According to DFT-r2SCAN, Pd13Si2 (P-1) has a magnetic moment of 0.0 μB per atom.